Computed values

Compound, Symmetry, System, Method, Remark, Surface energy [J/m²], expt.
tetragonal Si3CGe2 (100), I-4m2, 3.6 Å slab, PBE, doubtful: it includes the strain energy of another functional's geometry, 0.77, -
orthorhombic ordered AlP0.6As0.4 (100), Imm2, 3.9 Å slab, PBEsol, -, 0.75, -
Ti4CN3, C2/m, "(010) surface, 4.5 Å film", PBEsol, -, 3.38, -
BaMoS4, I41/a, "(001) surface, 16.2 Å film", PBEsol, -, 0.18, -
monoclinic IrCo4 (001), C2/m, 16.1 Å slab, PET-OMat-S (machine-learned potential), -, 2.70, -
monoclinic ScIn2Cu3O6 (010), C2/m, 4.9 Å slab, PBEsol, -, 1.02, -
orthorhombic AuGa (010), Pnma, 5.6 Å slab, PET-OMat-S (machine-learned potential), -, 0.68, -
tetragonal KBiS2 (110), P4/mmm, 8.9 Å slab, PBE, doubtful: it includes the strain energy of another functional's geometry, 0.07, -
full-Heusler NbFe2Al (110), -, 4.2 Å slab, r²SCAN, doubtful: it includes the strain energy of another functional's geometry, 2.85, -
Pt (001), -, 13.7 Å slab, PBE, doubtful: it includes the strain energy of another functional's geometry, 1.83, Pt (Fm-3m): mean surface energy 2.28 J/m² (at the melting point)
hexagonal NaSrP (10-10), P-62m, 13.3 Å slab, PBEsol, doubtful: it includes the strain energy of another functional's geometry, 0.73, -
monoclinic Sn2Ge3SeTe4 (010), Cm, 8.5 Å slab, PBEsol, -, 0.29, -